- TaO (Pm-3m): r2SCAN energy of formation -2.2 eV/atom
- Au₂GaAl₃ (R3m): r2SCAN density 8.29 g/cm³, energy above competing phases 3 meV/atom, cohesive energy 3.83 eV/atom, states at Fermi level 0.29 per eV per atom